Q: What does PET-OMat-S (machine-learned potential) give for a (0 1 0) slab of Co2NbSb2Sc (#31) (8.4 Å film)?
A: The surface energy per unit area is 1.71 J m-2.

Q: What does EAM (force field) give for a (1 1 0) slab of Al3Cu7 (#12) (3.6 Å film) (remark: doubtful: the cells may differ in a second way, such as a distortion that only some of them made, so their differences needn't come from the stated change)?
A: The surface energy per unit area is 1.66 J m-2.